When the (11-22) surface of hexagonal Ca10V6O25 in P-6, hexagonal is calculated with r2SCAN, the surface energy σ is 0.79 J m⁻².
We ran r2SCAN+rVV10 on rhombohedral KBaBi(BO3)2 in R-3m, rhombohedral and found that its computed band gap is 3.57 eV.